Calculated properties

DFT-HSE06 run on monoclinic UOBr2 (Cm) finished: computed band gap = 2.47 eV